Formula & Space group & System & Theory & Minimum direct band gap E$_g$ (G0W0 on r2SCAN) [eV] & Difference between the direct and fundamental band gaps (G0W0 from r2SCAN) [eV] & experiment \\
\hline
LaZnSbO & P4/nmm, tetragonal & - & G0W0 from r2SCAN & 0.79 & 0.00 & - \\
CaGeP$_2$S$_6$ & P2$_1$, monoclinic & start: r²SCAN & G0W0 from r2SCAN & 3.49 & 0.08 & - \\
defect chalcopyrite CdGa2Te4 & I-4 & - & G0W0 from r2SCAN & 2.28 & 0.00 & - \\
CsYTe2 & R-3m & start: r²SCAN & G0W0 from r2SCAN & 3.05 & 0.45 & - \\
Na$_2$ThSb$_2$ & P-3m1, trigonal & start: r²SCAN & G0W0 from r2SCAN & 1.72 & 0.54 & - \\
Ra(ClO$_2$)$_2$ & C2/m, monoclinic & - & G0W0 from r2SCAN & 6.05 & 0.00 & - \\
CaMg$_2$Sb$_2$ & P-3m1, trigonal & - & G0W0 from r2SCAN & 2.51 & 0.64 & - \\
NaZn$_2$InTe$_4$ & Pmn2$_1$, orthorhombic & start: r²SCAN & G0W0 from r2SCAN & 2.26 & 0.00 & - \\
Na$_3$Sc(BO$_3$)$_2$ & P2$_1$/c, monoclinic & - & G0W0 from r2SCAN & 6.88 & 0.00 & - \\
ZnTa2O6 & R3 & - & G0W0 from r2SCAN & 5.33 & 0.07 & ZnTa2O6 (Pbcn): band gap 4.36 eV \\
Cs$_2$SnAs$_2$ & Ibam, orthorhombic & start: r²SCAN & G0W0 from r2SCAN & 2.19 & 0.27 & - \\
CsSb(CO$_3$)F$_2$ & P2$_1$, monoclinic & - & G0W0 from r2SCAN & 7.23 & 0.02 & - \\
Ba3SbI3 & Pm-3m & start: r²SCAN & G0W0 from r2SCAN & 1.97 & 0.00 & - \\
BaCaS2 & R-3m & start: r²SCAN & G0W0 from r2SCAN & 4.37 & 0.50 & - \\